Simulation summary

According to r²SCAN on r²SCAN+rVV10 geometries, a surface O atom (bonded to 2 Hf, and to Si of the adsorbate; 0.1 Å above the adsorbate-free surface's top heavy atom) beside reacted SiMe3(NHSiMe3) (split into C3H10NSi (on Hf) and C3H9Si (on O)) on clean monoclinic HfO₂(001) surface (at a coverage of 0.95/nm²) (remark: the surface is metastable, as it has a lower form; other products may be lower) has a Bader atomic charge q(O) in the electronic ground state of -1.51 e and a Bader atomic charge q(O) in the core-hole final state, hole charge counted of -0.89 e.